Calculated properties

When Al3CdSb3Se (#160) is calculated with r2SCAN meta-GGA, the heat of formation is -0.33 eV per atom. We ran r2SCAN meta-GGA on La4Mn3O12 (lanthanum manganese oxide) (#14) and found that its heat of formation is -3.01 eV per atom. We ran r2SCAN meta-GGA on the (010) surface of MoGaAl intermetallic (#63) (remark: on (010), with the saddle 0.58 eV below the gas) and found that its energy barrier for dissociating gaseous H2 on the surface (r²SCAN) is 0 eV. When the (112) surface of WNiBe (Imma) (no spin) is calculated with r2SCAN meta-GGA, the work function is 4.74 eV.